DFT results

S at the hcp Ru Σ7(0001) twist boundary, solute coverage 0.75 atoms/nm² by RPBE (remark: the same calculation in r2SCAN missed its lab check) -> impurity segregation energy at its preferred segregation site, relative to its preferred site in bulk ruthenium (negative if bound) -1.36 eV